Computed values

Crystal	Space group	Case	Theory	Near-Fermi-level density of states (DOS, window half-width ≈ 0.4 eV) [states/eV per atom]
Mo2PAs3	Cm	Si substituting for As (site 1 of 3), 11.1% Si	GGA-PBE	0.328